compound, symmetry, functional, DOS within ~0.2 eV of E_F [states/eV per atom]
ordered NiGe0.5Si0.5, P21/m, PW91, 0.316